Ir(100) with adsorbed CH2CF2 by RPBE//rev-vdW-DF2 (remark: the same calculation in rev-vdW-DF2 missed its lab check) -> Ead (negative = bound) -0.80 eV, formation energy relative to CH4(g), HF(g) and H2(g) 3.23 eV
Ti(CH3)Cl3 adsorbed on the Al-terminated Al3Ti(110) surface precovered with 17.1 Al atoms/nm², lateral cell area: 1.4 nm² by rev-vdW-DF2 (remark: this method missed its lab check on clean surfaces) -> Ead (negative = bound) -0.47 eV